First-principles data

r2SCAN meta-GGA predicts that Ag2Cu4Pt (No. 160) has a formation energy of 0.03 eV per atom.
GAM gives ordered Cd0.6Zn0.4Te0.6Se0.4 (No. 8) a formation energy of -0.41 eV per atom.
PET-MAD-S 1.6+D3(BJ) (machine-learned potential) predicts that BiSbSe3 (No. 8) has a formation energy of -0.37 eV per atom.
DFT (PBEsol) gives TiVWFe7Co2 (Cm) a formation energy of -0.09 eV per atom.
AM05 gives Sr2SnO4 (Fddd) a formation energy of -2.35 eV per atom.
optB88-vdW gives Bi2ZnZr6 (No. 189) (remark: doubtful: it includes the strain energy of another functional's geometry) a formation energy of -0.31 eV per atom.
MS0 predicts that BaGaMgSn2 (No. 119) (remark: doubtful: it includes the strain energy of another functional's geometry) has a formation energy of -0.46 eV per atom.
r2SCAN meta-GGA gives InPd2SbZr2 (No. 122) a formation energy of -0.84 eV per atom.